1. the gas-phase dissociation InCl3(thf) → InCl3 + THF, thf: tetrahydrofuran: B2GP-PLYP-D3(BJ)//ωB97X-D3(BJ) (remark: not checked against measurements) bond dissociation energy at 0 K 1.25 eV